DFT results

At the PET-MAD-S 1.6 (machine-learned potential) level, the neutral vanadium vacancy (site 1 of 7) in intermetallic V13Pd3 (Amm2) (32-atom supercell, V-rich conditions) shows a defect formation energy of 2.7 eV.